Simulation summary

Calculations on the reaction OH* + tBuOH → OtBu* + H2O (surface group's replacement) on α-cristobalite SiO$_{2}$(101) with a single-silanol density of 4.9 nm⁻² (1.63 nm² cell) with HSE06-D3(BJ)//r2SCAN+rVV10 with a CCSD(T) cluster correction (remark: not checked against measurements) yield an adsorption energy before reaction (negative if bound) of -0.94 eV, a reaction energy (from the separated reactants to the separated products) of -0.19 eV, a reaction energy (from the separated reactants to the adsorbed products, before desorption) of -0.80 eV and a desorption energy of the gaseous product of 0.61 eV.